Task: estimate the r2SCAN+rVV10 result for Cs2NiSe4 (space group C2/m).
Answer: total magnetic moment per atom 0.00 μB per atom

Q: What does PBEsol give for LuPd2Au (space group I-4m2)?
A: The total magnetic moment per atom is 0.00 μB per atom.

Task: estimate the r2SCAN result for TaSeS (space group P3m1).
Answer: total magnetic moment per atom 0.00 μB per atom

Task: estimate the HSE06 result for zinc aluminate spinel (space group Fd-3m).
Answer: total magnetic moment per atom 0.00 μB per atom

Task: estimate the optB86b-vdW result for SbBr2F (space group Cm).
Answer: total magnetic moment per atom 0.00 μB per atom

Q: What does r2SCAN+rVV10 give for YSe2S (space group Cmcm)?
A: The total magnetic moment per atom is 0.00 μB per atom.

Task: estimate the r2SCAN result for MgNiGe (space group P4/nmm).
Answer: total magnetic moment per atom 0.00 μB per atom

Task: estimate the r2SCAN+rVV10 result for KLiAu2I4 (space group I222).
Answer: total magnetic moment per atom 0.00 μB per atom

Task: estimate the PBE result for Ti7Ru4Cu4 (space group I4/mmm).
Answer: total magnetic moment per atom 0.00 μB per atom

Task: estimate the r2SCAN result for ZrTiNi3Pt3 (space group P6_3/mmc).
Answer: total magnetic moment per atom 0.00 μB per atom

Task: estimate the r2SCAN result for rhombohedral potassium hexafluoroarsenate.
Answer: total magnetic moment per atom 0.00 μB per atom

Q: What does r2SCAN give for niobium diselenide (space group Fd-3m)?
A: The total magnetic moment per atom is 0.00 μB per atom.

Task: estimate the r2SCAN result for Cu2Ge (space group P4/nmm).
Answer: total magnetic moment per atom 0.00 μB per atom

Task: estimate the PBE result for SrCuSi (space group P6_3/mmc).
Answer: total magnetic moment per atom 0.00 μB per atom

Q: What does PBEsol give for Cs2LiAlAs2 (space group Ibam)?
A: The total magnetic moment per atom is 0.00 μB per atom.

Q: What does r2SCAN give for La2PI (space group P-3m1)?
A: The total magnetic moment per atom is 0.00 μB per atom.

Q: What does r2SCAN give for Zr2PH2 (space group P-3m1)?
A: The total magnetic moment per atom is 0.00 μB per atom.

Task: estimate the PBE result for NiAs-type titanium monotelluride (space group P6_3/mmc).
Answer: total magnetic moment per atom 0.00 μB per atom

Task: estimate the r2SCAN result for Tl2YSbS4 (space group R-3m).
Answer: total magnetic moment per atom 0.00 μB per atom

Q: What does r2SCAN give for Hf2GaSbPo2 (space group P-4m2)?
A: The total magnetic moment per atom is 0.00 μB per atom.

Q: What does r2SCAN+rVV10 give for β-ditantalum hydride (space group C222)?
A: The total magnetic moment per atom is 0.00 μB per atom.

Task: estimate the r2SCAN+rVV10 result for rubidium pentasulfide (space group C2).
Answer: total magnetic moment per atom 0.00 μB per atom

Task: estimate the r2SCAN+rVV10 result for CsLiHfZrS5 (space group Cm).
Answer: total magnetic moment per atom 0.00 μB per atom

Task: estimate the r2SCAN+rVV10 result for cubic antiperovskite La3AlN.
Answer: total magnetic moment per atom 0.00 μB per atom

Task: estimate the optB88-vdW result for GeBrCl (space group Pmn2_1).
Answer: total magnetic moment per atom 0.00 μB per atom

Task: estimate the PBEsol result for KSc3Bi2Te2 (space group R-3m).
Answer: total magnetic moment per atom 0.00 μB per atom

Q: What does r2SCAN give for Cs2PtC2 (space group P-3m1)?
A: The total magnetic moment per atom is 0.00 μB per atom.

Task: estimate the HSE06 result for CaSn2As2 (space group P-3m1).
Answer: total magnetic moment per atom 0.00 μB per atom

Q: What does PBEsol give for Ba2ThS3 (space group P-3m1)?
A: The total magnetic moment per atom is 0.00 μB per atom.

Task: estimate the r2SCAN+rVV10 result for Sr2AgPI2 (space group P-3m1).
Answer: total magnetic moment per atom 0.00 μB per atom

Task: estimate the r2SCAN result for TiBeB (space group Imma).
Answer: total magnetic moment per atom 0.00 μB per atom

Task: estimate the PBE result for LiBa2LaPb2 (space group P-4m2).
Answer: total magnetic moment per atom 0.00 μB per atom